Simulation summary

Task: estimate the r2SCAN result for interstitial La in amorphous La2Si2O7 (total cell charge +3, mean over cells of the lowest-energy site) (remark: this method missed its lab check; a learned potential made the glass).
Answer: nearest-neighbor distance of La 2.26 Å

Task: estimate the r2SCAN+rVV10//rev-vdW-DF2 result for the MoSi2(110) surface step MoOI3(a) → MoOI2(a) + I(a) (tetragonal phase, Mo/Si-terminated) (remark: this method puts whole depositions too far uphill).
Answer: reaction energy for separately adsorbed reactants and products 0.08 eV

Task: estimate the HSE06 result for near-interface oxygen vacancy in a-La2O3/a-SiO2 (0.5 Å from interface 1 in a-La2O3, coordinated by 2 La and 1 Si) (remark: one site in one model; this method missed its lab check).
Answer: isotropic 29Si hyperfine splitting constant of the atom bearing the most spin density, in the +1 charge state -587.1 MHz

Q: What does HSE06 give for the point defect Ta_Cd in CdTe (N↑ − N↓ equivalent to 0 μB at q = +3 and 1 μB at q = +2) (remark: from an extrapolated curve; such barriers missed their lab check, and real ones can be far lower)?
A: The classical electron-capture energy barrier from the crossing of the configuration-coordinate curves, initial charge +3 is 0.80 eV.

Q: What does HSE06 give for the N_O-F_O associate in ordered Hf0.5Zr0.5O2 (Pc) (polar orthorhombic phase, Hf and Zr in alternate (001) planes, charge +1, spin 1/2, on the O site with 1 Hf and 2 Zr at a mean 2.11 Å and the O site with 2 Hf and 1 Zr at a mean 2.11 Å, about C1 symmetry, nucleus: Zr with 6 O at 2.03 to 2.30 Å and 1 N at 2.22 Å, 2.22 Å from the atom with the most spin) (remark: this charge is never the stable one; the sign means little, as η is near 1)?
A: The e²qQ/h (⁹¹Zr) is 16.6 MHz and the quadrupole asymmetry parameter is 0.94.

Q: What does HSE06 give for (V_O + H) near the interface of amorphous SiO2 with overlying orthorhombic Hf0.5Zr0.5O2(100) (d = 3.0 Å from interface 1, in the o-Hf0.5Zr0.5O2 region) (remark: one site in one model; this method missed its lab check)?
A: The isotropic 91Zr hyperfine splitting constant of the atom bearing the most spin density, in the 0 charge state is 85.2 MHz.

Task: estimate the r2SCAN result for the point defect Pd_i in hexagonal WC (P-6m2).
Answer: q_Bader(Pd) -0.59 e, μ(Pd) 0 μ_B, V_rel 21.7 Å³, closest Pd-C contact 1.93 Å and closest Pd-W contact 2.40 Å

Q: What does ωB97M-V//ωB97X-D3(BJ) give for the gas-phase dissociative ionization e⁻ + PtMe3(NH2) → PtMe3 + NH2⁺ + 2 e⁻ (remark: not checked against measurements)?
A: The E_th (thermochemical, 0 K) is 13.64 eV.

Q: What does rev-vdW-DF2//r2SCAN+rVV10 give for the reaction SiF4(g) → SiF3* + F* (dissociative adsorption) at the two atoms of one dimer (bare Si and bare Si) on otherwise H-covered 3C-SiC(001)-2×1 (1.52 nm² simulation cell) (remark: r2SCAN+rVV10 missed its lab check on barriers)?
A: The activation barrier from the adsorbed state is 0.17 eV, the ΔE‡ measured from the infinitely separated reactants is -0.07 eV, the reverse barrier height E_b,rev is 2.48 eV and the overall reaction barrier, maximum energy rise from any state to a subsequent state is 0.17 eV.

Q: What does r2SCAN on HSE06 geometries give for Ca on Al's site next to interstitial Cu in α-Al2O3 (R-3c) (charge +1, spin 1/2, about C1 symmetry, nucleus: O with 4 Al at 1.89 to 2.09 Å and 1 Cu at 2.03 Å, 2.03 Å from the atom with the most spin) (remark: in a test radical the isotropic part was over 25% off the all-electron value)?
A: The isotropic part of the ¹⁷O hyperfine tensor is -12.1 MHz and the anisotropic part b of the ¹⁷O hyperfine interaction (A∥ = a_iso + 2b) is -7.08 MHz.

Q: What does rev-vdW-DF2//r2SCAN+rVV10 give for the reaction 1/2 O2(g) → O(surface) on initially bare Ir(111), after adsorbing 3.9 O per nm² (0.76 nm² cell) (remark: r2SCAN+rVV10 missed its lab check)?
A: The average ΔE of reaction over the coverage range from zero to the present coverage is -1.86 eV and the mean energy change of the reaction on going from 1.3 nm⁻² to this coverage is -1.82 eV.

Q: What does HSE06 give for the point defect Mg_Ga in cubic ordered Ga0.25Al0.75P (P-43m) (ordered alloy, chemical potentials referenced to the elemental phases) (remark: not checked against measurements)?
A: The defect formation enthalpy with the Fermi energy at midgap is 0.35 eV, the energetically most favorable charge state, Fermi level halfway between VBM and CBM is -1 e and the formation energy in the -1 charge state with the Fermi level at the valence band maximum is 1.50 eV.

Task: estimate the r2SCAN+rVV10 result for a loss peak (mostly the antisymmetric Si-O stretch of O bonded to two Si) in the infrared difference spectrum (after less before, reacting groups only, field normal to the surface, 20 cm-1 line width) of the step O-SiH3* + H2O → O-SiH2(OH)* + H2 (earlier: SiH3(NiPr2) binds at O-H and loses NiPr2 as HNiPr2) on α-cristobalite SiO2(101) with 4.9 single silanols per nm² (1.6 nm² cell) (remark: not checked against measurements; the product may have lower forms).
Answer: I_IR lost per cell (one line of equal height) 180 km/mol

Q: What does ωB97M-V/C-PCM//B3LYP-D4 with no outer waters and a literature proton hydration energy give for [Ce(C2H7O7P2)(H2O)6]2+ = [Ce(C2H6O7P2)(H2O)6]+ + H+ (aqueous) (ligand, in any protonation state: 1-hydroxyethane-1,1-diphosphonate) (remark: the same calculation in ωB97M-V/SMD missed its lab check)?
A: The −log K_a at 25 °C is -5.0.

Task: estimate the r2SCAN result for an O atom (bonded to 3 In; 1.84 Å from the defect) at interstitial H (charge +1; as a hydroxyl; nearest metals In at 2.5 Å, In at 2.6 Å, In at 2.7 Å, In at 2.7 Å and Ga at 3.2 Å) in amorphous In-Ga mixed oxide with a molar In-to-Ga ratio of 2:1 (remark: such values missed their lab check; a learned potential made the glass).
Answer: ¹⁷O NMR quadrupolar coupling parameter C_Q 4.28 MHz and η (EFG) 0.54

Task: estimate the LAK on r2SCAN geometries result for an In atom (neighbours O at 2.06, 2.08 and 2.14 Å; H at 1.82 Å; nearest metal In at 3.33 Å; 1.82 Å from the defect) at an O vacancy holding two H (charge 0; as two H on metals; the missing O was bonded to 3 In; nearest metals In at 2.2 Å, In at 2.3 Å, In at 2.4 Å, In at 3.2 Å and In at 3.2 Å) in a-In2O3 (remark: such values missed their lab check, which had only other elements; a learned potential made the glass; the sign means little, as η is near 1).
Answer: ¹¹⁵In quadrupolar coupling constant C_Q -265 MHz and η (EFG) 0.91